DFT results

cleavage of the BH2–NH2 bond in gas-phase BH2(NH2) by r²SCAN-D4//ωB97X-D3(BJ) (remark: not checked against measurements) -> bond dissociation energy at 0 K 5.78 eV
unimolecular gas-phase decomposition of W(NH3) to W + NH3 by ωB97M-V//ωB97X-D3(BJ) (remark: not checked against measurements; a ground state's spin is unsure) -> bond dissociation energy at 0 K 1.18 eV